compound; symmetry; system; theory; remark; result
(100) F8NiPd2 surface; C2/m; 8.9 Å thick layer; PBEsol; "not the ground state; doubtful"; surface energy γ 0.8 J m-2
As3In7NP3; Imm2; gallium atom occupying an indium lattice site (GaIn) (site 7 of 7), 1 of 14 replaced; r2SCAN; -; "lattice parameter along the a axis 4.133 Å; length of lattice vector b 4.133 Å; unit-cell parameter c 40.45 Å; average of the 4 shortest interatomic distances from the doping site 2.391 Å; volume change per atom -1.661 %"
Pb4Se5Sr; Immm; -; PBEsol; -; direction-averaged hole mass m_h (harmonic mean) 0.176 mₑ
(001) Al6Fe5 surface; Immm; 5.9 Å thick layer; HSE06; -; computed electronic band gap 0.0 eV
(100) CoMnZn2 surface; I4/mmm; 7.3 Å thick layer; SevenNet-l3i5 (machine-learned potential); -; surface energy γ 1.5 J m-2
(11-20) BiCa2LaO6 surface; R-3; 6.0 Å thick layer; HSE06; -; "mean nearest-neighbour (NN) spacing 2.123 Å; film thickness t from the outermost nuclear positions 5.021 Å; minimum nearest-neighbour distance 1.990 Å"
(11-20) AcCsTe2 surface; R-3m; 9.7 Å thick layer; r2SCAN+D4+SOC; doubtful: it includes the strain energy of another functional's geometry; surface energy γ 0.5 J m-2
NTi3Zn2; P4132; -; PBEsol; -; density of electronic states g(E) within roughly 0.4 eV on either side of the Fermi level 0.889 states/eV per atom
AgCu3; R-3m; (11-20) surface, 4.0 Å film; r2SCAN+D3(BJ)-ATM; -; density of electronic states g(E) within roughly 0.2 eV on either side of the Fermi level 0.331 states/eV per atom
indium niobate (InNbO4); P2/c; silver atom occupying an indium lattice site (AgIn), 1 of 4 replaced; PBEsol; -; "total magnetization of the cell 1.982 μB; largest atomic spin magnetic moment 0.718 μB"
Cd4S3Se; P-4m2; -; GW (G0W0 from r2SCAN); -; "computed largest spacing between adjacent energy levels near the Fermi level 1.607 eV; computed electronic gap between occupied and empty levels 1.607 eV"
(110) AlCu2Pd surface; F-43m; 6.3 Å thick layer; r2SCAN; -; "mean nearest-neighbour (NN) spacing 2.524 Å; film thickness t from the outermost nuclear positions 4.188 Å; minimum nearest-neighbour distance 2.490 Å"